Calculated properties

- AgGaGeSe4 in I-4, temperature: 600 K: r2SCAN+rVV10 median free path (heat carriers) 24 nm, median speed (heat carriers) 1.6 km/s, median lifetime (heat carriers) 12 ps
- ordered Cs0.5Li0.5NH2 in P6_222, n-type carriers: r2SCAN with spin–orbit coupling Seebeck coefficient at 300 K (doping 1e+18 per cm³) -397 μV/K, Seebeck coefficient at 300 K (doping 1e+19 per cm³) -206 μV/K, Seebeck coefficient at 300 K (doping 1e+20 per cm³) -66 μV/K